Computed values

[DFT (r2SCAN)] NiNb in R-3m (remark: the magnetic order is undecided): largest atomic moment = 0.56 μB, magnetisation = 0.11 T, size of the spin polarisation at Fermi level = 5 %, lead of parallel spins over the best other order = 0.0 meV per magnetic atom
[DFT (r2SCAN)] IrRaO3 in Pnma (remark: the magnetic order is undecided): largest atomic moment = 0.10 μB, magnetisation = 0.04 T, size of the spin polarisation at Fermi level = 26 %, lead of parallel spins over the best other order = 0.0 meV per magnetic atom